Calculated properties

CGaHfTa(11-20) slab (space group #164), film 7.9 angstroms in thickness
functional: HSE12s
remark: doubtful: it includes the strain energy of another functional's geometry
surface energy γ: 2.7 J/m2